Simulation summary

We ran DFT-PBEsol on In2Hf2O7 (space group C2/m, No. 12) and found that its mean electron mass is 0.46 m_e.